* Cs2Zn(N3)4 (space group Pca2_1, no. 29): r2SCAN shifted to the HSE06 gap onset of direct absorption at 1 per μm 5.33 eV, calculated onset above band gap 0.02 eV, onset of direct absorption at 10 per μm 5.53 eV, direct absorption at 589 nm 0.00 per μm, efficiency of an ideal solar cell 0.5 μm thick by direct absorption 0.0 %
* Mg3VCl8 (space group R-3m): r2SCAN+U+rVV10 shifted to the HSE06 gap onset of direct absorption at 1 per μm 5.60 eV, calculated onset above band gap 1.10 eV, onset of direct absorption at 10 per μm 7.22 eV, direct absorption at 589 nm 0.00 per μm, efficiency of an ideal solar cell 0.5 μm thick by direct absorption 0.0 %
* NaCa2BiCl8 (space group P2/m, no. 10): r2SCAN shifted to the HSE06 gap with spin–orbit coupling onset of direct absorption at 1 per μm 3.71 eV, calculated onset above band gap 0.06 eV, onset of direct absorption at 10 per μm 3.76 eV, direct absorption at 589 nm 0.00 per μm, efficiency of an ideal solar cell 0.5 μm thick by direct absorption 0.5 %
* C4H4CaO6 (space group C2/c, no. 15): r2SCAN+rVV10 shifted to the HSE06 gap onset of direct absorption at 1 per μm 6.42 eV, calculated onset above band gap 0.11 eV, onset of direct absorption at 10 per μm 6.88 eV, direct absorption at 589 nm 0.00 per μm, efficiency of an ideal solar cell 0.5 μm thick by direct absorption 0.0 %
* Cs2Al2O3F2 (space group C2/m, no. 12): r2SCAN shifted to the HSE06 gap onset of direct absorption at 1 per μm 6.93 eV, calculated onset above band gap 0.94 eV, onset of direct absorption at 10 per μm 7.71 eV, direct absorption at 589 nm 0.00 per μm, efficiency of an ideal solar cell 0.5 μm thick by direct absorption 0.0 %
* Tl3IF2 (space group P2_1/m, no. 11): r2SCAN+rVV10 shifted to the HSE06 gap onset of direct absorption at 1 per μm 3.50 eV, calculated onset above band gap 0.35 eV, onset of direct absorption at 10 per μm 3.67 eV, direct absorption at 589 nm 0.00 per μm, efficiency of an ideal solar cell 0.5 μm thick by direct absorption 1.2 %
* C10H10O7 (space group P-1): r2SCAN+rVV10 shifted to the HSE06 gap onset of direct absorption at 1 per μm 4.76 eV, calculated onset above band gap 0.22 eV, onset of direct absorption at 10 per μm 4.85 eV, direct absorption at 589 nm 0.00 per μm, efficiency of an ideal solar cell 0.5 μm thick by direct absorption 0.0 %
* Al2SnBr8 (space group C2/m, no. 12): r2SCAN+rVV10 shifted to the HSE06 gap onset of direct absorption at 1 per μm 4.20 eV, calculated onset above band gap 0.33 eV, onset of direct absorption at 10 per μm 4.23 eV, direct absorption at 589 nm 0.00 per μm, efficiency of an ideal solar cell 0.5 μm thick by direct absorption 0.0 %
* KGeF3 (space group P2_1/m, no. 11): r2SCAN+rVV10 shifted to the HSE06 gap onset of direct absorption at 1 per μm 4.91 eV, calculated onset above band gap 0.10 eV, onset of direct absorption at 10 per μm 4.91 eV, direct absorption at 589 nm 0.00 per μm, efficiency of an ideal solar cell 0.5 μm thick by direct absorption 0.0 %
* TlGaZrCl6 (space group P-31c, no. 163): r2SCAN+rVV10 shifted to the HSE06 gap onset of direct absorption at 1 per μm 3.44 eV, calculated onset above band gap 0.07 eV, onset of direct absorption at 10 per μm 3.47 eV, direct absorption at 589 nm 0.00 per μm, efficiency of an ideal solar cell 0.5 μm thick by direct absorption 1.5 %
* GdI2Br (space group C2/m, no. 12): r2SCAN+rVV10 shifted to the HSE06 gap onset of direct absorption at 1 per μm 3.87 eV, calculated onset above band gap 0.23 eV, onset of direct absorption at 10 per μm 4.71 eV, direct absorption at 589 nm 0.00 per μm, efficiency of an ideal solar cell 0.5 μm thick by direct absorption 0.2 %
* Rb2Al2P2O (space group C2/m): r2SCAN shifted to the HSE06 gap onset of direct absorption at 1 per μm 3.32 eV, calculated onset above band gap 0.44 eV, onset of direct absorption at 10 per μm 3.89 eV, direct absorption at 589 nm 0.00 per μm, efficiency of an ideal solar cell 0.5 μm thick by direct absorption 2.3 %
* Na2BaSiS4 (space group I-42m, no. 121): r2SCAN+rVV10 shifted to the HSE06 gap onset of direct absorption at 1 per μm 4.81 eV, calculated onset above band gap 0.83 eV, onset of direct absorption at 10 per μm 4.95 eV, direct absorption at 589 nm 0.00 per μm, efficiency of an ideal solar cell 0.5 μm thick by direct absorption 0.0 %
* Fr2Zn2S3 (space group C2/m, no. 12): r2SCAN+rVV10 shifted to the HSE06 gap onset of direct absorption at 1 per μm 3.06 eV, calculated onset above band gap 0.30 eV, onset of direct absorption at 10 per μm 4.22 eV, direct absorption at 589 nm 0.00 per μm, efficiency of an ideal solar cell 0.5 μm thick by direct absorption 5.0 %
* C14H19N3O3 (space group P-1): r2SCAN+rVV10 shifted to the HSE06 gap onset of direct absorption at 1 per μm 4.37 eV, calculated onset above band gap 0.11 eV, onset of direct absorption at 10 per μm 4.69 eV, direct absorption at 589 nm 0.00 per μm, efficiency of an ideal solar cell 0.5 μm thick by direct absorption 0.0 %
* anticotunnite Li2S: r2SCAN shifted to the HSE06 gap onset of direct absorption at 1 per μm 5.38 eV, calculated onset above band gap 0.44 eV, onset of direct absorption at 10 per μm 5.74 eV, direct absorption at 589 nm 0.00 per μm, efficiency of an ideal solar cell 0.5 μm thick by direct absorption 0.0 %
* C16H22N2O5 (space group P1, no. 1): r2SCAN+rVV10 shifted to the HSE06 gap onset of direct absorption at 1 per μm 4.22 eV, calculated onset above band gap 0.07 eV, onset of direct absorption at 10 per μm 4.25 eV, direct absorption at 589 nm 0.00 per μm, efficiency of an ideal solar cell 0.5 μm thick by direct absorption 0.0 %
* Ac2MoSbO8 (space group P-1, no. 2): r2SCAN+U shifted to the HSE06 gap onset of direct absorption at 1 per μm 2.98 eV, calculated onset above band gap 0.33 eV, onset of direct absorption at 10 per μm 3.72 eV, direct absorption at 589 nm 0.00 per μm, efficiency of an ideal solar cell 0.5 μm thick by direct absorption 4.4 %
* Rb2TlMn2Cl7 (space group I4/mmm, no. 139): r2SCAN+U+rVV10 shifted to the HSE06 gap onset of direct absorption at 1 per μm 5.45 eV, calculated onset above band gap 0.08 eV, onset of direct absorption at 10 per μm 5.65 eV, direct absorption at 589 nm 0.00 per μm, efficiency of an ideal solar cell 0.5 μm thick by direct absorption 0.0 %
* Ra3In2MoO9 (space group P-3m1, no. 164): r2SCAN shifted to the HSE06 gap onset of direct absorption at 1 per μm 3.16 eV, calculated onset above band gap 0.14 eV, onset of direct absorption at 10 per μm 3.95 eV, direct absorption at 589 nm 0.00 per μm, efficiency of an ideal solar cell 0.5 μm thick by direct absorption 2.7 %
* CsKUF6 (space group P312, no. 149): r2SCAN+U shifted to the HSE06 gap onset of direct absorption at 1 per μm 6.49 eV, calculated onset above band gap 2.91 eV, onset of direct absorption at 10 per μm 6.61 eV, direct absorption at 589 nm 0.00 per μm, efficiency of an ideal solar cell 0.5 μm thick by direct absorption 0.0 %
* VO(PO4) (space group P4/nmm, no. 129): r2SCAN+rVV10 shifted to the HSE06 gap onset of direct absorption at 1 per μm 3.32 eV, calculated onset above band gap 0.33 eV, onset of direct absorption at 10 per μm 3.56 eV, direct absorption at 589 nm 0.00 per μm, efficiency of an ideal solar cell 0.5 μm thick by direct absorption 1.9 %
* Na5LuW4O16 (space group I4_1/a, no. 88): r2SCAN shifted to the HSE06 gap onset of direct absorption at 1 per μm 6.21 eV, calculated onset above band gap 0.11 eV, onset of direct absorption at 10 per μm 6.35 eV, direct absorption at 589 nm 0.00 per μm, efficiency of an ideal solar cell 0.5 μm thick by direct absorption 0.0 %
* RbLiTeCl6 (space group P312, no. 149): r2SCAN+rVV10 shifted to the HSE06 gap onset of direct absorption at 1 per μm 3.88 eV, calculated onset above band gap 0.01 eV, onset of direct absorption at 10 per μm 3.92 eV, direct absorption at 589 nm 0.00 per μm, efficiency of an ideal solar cell 0.5 μm thick by direct absorption 0.1 %